Crystal  System  Functional  Remark  Shortest bond from adsorbate Si to surface Ta [Å]  Shortest bond from adsorbate Si to surface Si [Å]  Shortest bond from adsorbate H to surface Ta [Å]  Longest Si-H bond length within the adsorbate [Å]  Si-Si bond length within the adsorbate [Å]
SiH3SiH2 adsorbed on the Si-terminated (10-12) face of TaSi2 after preadsorption of 7.9 CH3 species per nm²  1.53 nm² cell  rev-vdW-DF2  the surface itself rearranges; the layer rearranges into a higher form than its reference, and a lower one may exist; an adsorbed state may be short-lived; the layer has a lower arrangement that the search missed  2.54  2.83  1.91  1.70  2.38